Calculated properties

CrCoRh₂ [#139] by r²SCAN -> net spin moment 0.1 μ_B/atom
Rb₅RuO₄ [#129] by r2SCAN+rVV10 -> net spin moment 0.0 μ_B/atom